First-principles data

At the rev-vdW-DF2 level, AlH(CH3)2Cl adsorbed on Al-terminated Ni2Al3(10-11) shows a Bader charge on the adsorbate (net) of -0.92 e, a work function change upon adsorption at one adsorbate per 1.21 nm² of 0.11 eV and a highest harmonic wavenumber of the adsorbate of 3002 cm-1.